DFT results

gas-phase dissociation tBuCOOH → (CH3)3CCO + OH, parent molecule: pivalic acid; r²SCAN-D4//ωB97X-D3(BJ) (remark: not checked against measurements); BDE at 0 K 4.48 eV
the gas-phase dissociation H2 → H + H, parent molecule: hydrogen; B2GP-PLYP-D3(BJ)//ωB97X-D3(BJ) (remark: not checked against measurements); BDE at 0 K 4.34 eV
cleavage of the SnCl(AsH₃)–Cl bond in gas-phase SnCl₂(AsH₃); ωB97M-V//ωB97X-D3(BJ) (remark: not checked against measurements); BDE at 0 K 3.99 eV
cleavage of the GeClI–Cl bond in gas-phase GeCl₂I; CCSD(T)//ωB97X-D3(BJ) (remark: not checked against measurements); BDE at 0 K 2.05 eV
gas-phase dissociation ZnEtCl → ZnEt + Cl; PBE0-D3(BJ)//ωB97X-D3(BJ) (remark: not checked against measurements); BDE at 0 K 4.57 eV
gas-phase dissociation SiMeF3 → SiF3 + CH3; CCSD(T)//ωB97X-D3(BJ) (remark: not checked against measurements); BDE at 0 K 4.37 eV
gas-phase dissociation AgCl(CNMe) → AgCl + CNMe, CNMe: methyl isocyanide; PBE0-D3(BJ)//ωB97X-D3(BJ) (remark: not checked against measurements); BDE at 0 K 1.71 eV
the gas-phase dissociation ScH(OMe)2 → Sc(OMe)2 + H; B2GP-PLYP-D3(BJ)//ωB97X-D3(BJ) (remark: not checked against measurements); BDE at 0 K 2.99 eV
bond scission in a free Os(OH)₄ molecule to form Os(OH)₃ and OH; PBE0-D3(BJ)//ωB97X-D3(BJ) (remark: not checked against measurements; a ground state's spin is unsure); BDE at 0 K 3.08 eV
gas-phase dissociation Ru(EtCp)(dmpd) → Ru(EtCp) + dmpd, dmpd: 2,4-dimethylpentadienyl; B2GP-PLYP-D3(BJ)//ωB97X-D3(BJ) (remark: not checked against measurements; spin-contaminated); BDE at 0 K 5.72 eV
loss of one Al atom from Al(PH₃) to give PH₃ in the gas phase; PBE0-D3(BJ)//ωB97X-D3(BJ) (remark: not checked against measurements); BDE at 0 K 0.45 eV
gas-phase dissociation MoCpCl(CO) → MoCp(CO) + Cl; ωB97M-V//ωB97X-D3(BJ) (remark: not checked against measurements; a ground state's spin is unsure); BDE at 0 K 4.53 eV